First-principles data

Calculations on the reaction Mo(CO)6 → Mo(CO)5* + CO* at a full inhibitor layer of bis(dimethylamino)dimethylsilane (bound by SiMe2(NMe2)2 → SiC4H12N* + C2H6N*; 1.1 per nm²), less one molecule per cell, on bare TiN(100) surface (surface cell area 1.78 nm², p = 10 Pa) with transition-state theory on optB88-vdW//r2SCAN+rVV10 (remark: not checked against measurements; from a constrained structure, not a true saddle; its electronic state is in doubt; the product can fall back, so it assumes a further step that takes 1 s; with estimated vibrations) yield a log10 of the net rate per site in s⁻¹ at 150 °C, ignoring competing reactions of 4.1, a log10 of the net rate per site in s⁻¹ at 250 °C, ignoring competing reactions of 3.6 and a log10 of the net rate per site in s⁻¹ at 350 °C, ignoring competing reactions of 1.0.
Calculations on Co(CO)3(NO) adsorbed on a full inhibitor layer of butanethiol (bound by BuSH → C4H9S* + ½ H2; 6.1 per nm²), less one molecule per cell, on bare (111) face of copper (lateral cell area: 1.48 nm²) with r2SCAN+rVV10 yield a shortest distance from the molecule's O to an inhibitor's H of 2.65 angstrom, a precursor Co height above the top non-hydrogen atom of the undisturbed layer of 1.5 angstrom and a net Bader charge on the adsorbed molecule of -0.09 e.
Calculations on the reaction [C6H5N]H* + ZnEt2 → [C6H5N]ZnEt* + C2H6 (ZnEt2 = diethylzinc) at a full inhibitor layer of aniline (bound by aniline + OH* → C6H6N* + H2O; 4.2 per nm²) on amorphous HfO2 with 6.7 OH per nm² (1.19 nm² cell, gas at 10 Pa) with transition-state theory on rev-vdW-DF2//r2SCAN+rVV10 (remark: not checked against measurements; one patch of a glass that a learned potential made; with estimated vibrations) yield a log10 of the forward rate constant from the adsorbed state (s⁻¹) at 250 °C of -4.5.
Calculations on the reaction [C6H5O]* + Hf(NMe2)4 → NMe2* + [C6H5O]Hf(NMe2)3* (Hf(NMe2)4 = tetrakis(dimethylamido)hafnium) at a full inhibitor layer of phenol (bound by phenol → C6H5O* + ½ H2; 2.5 per nm²), less one molecule per cell, on bare (0001) face of ruthenium (lateral cell area: 1.57 nm²) with r2SCAN+rVV10 (remark: an unconfirmed saddle) yield a QTAIM charge of the reacting Ru atom at the transition state of 0.02 e, a QTAIM charge of the reacting O atom at the transition state of -1.25 e, a QTAIM charge of the reacting Hf atom at the transition state of 2.44 e and a QTAIM charge of the reacting N atom at the transition state of -1.10 e.
With r2SCAN+rVV10, we obtain for the reaction [C6H12BO2]* + Hf(NMe2)4 → NMe2* + [C6H12BO2]Hf(NMe2)3* (Hf(NMe2)4 = tetrakis(dimethylamido)hafnium) at a full inhibitor layer of pinacolborane (bound by HBpin → BC6H12O2* + ½ H2; 2.7 per nm²) on bare (110) face of tungsten (lateral cell area: 1.48 nm²) (remark: not checked against measurements; from a constrained structure, not a true saddle) a transition-state energy relative to the separated reactants of 3.94 eV and a barrier height measured from the adsorbed state of 4.71 eV.
Calculations on the reaction F* + MoOCl4 → MoOFCl4* (bound by one of its O in the place of that F) on F-terminated amorphous SiO2 (4.1 F nm⁻²) (surface cell area 1.45 nm², p = 10 Pa) with transition-state theory on rev-vdW-DF2//r2SCAN+rVV10 (remark: this method missed its lab check on sticking probabilities; one patch of a glass that a learned potential made; the slab has a lower form; with estimated vibrations) yield a log10 of the forward rate constant from the adsorbed state (s⁻¹) at 250 °C of -0.9.